Computed values

Within HSE06 hybrid DFT, PbMg2ZnSeTe3 (Amm2) is found to have a formation energy of -0.71 eV per atom.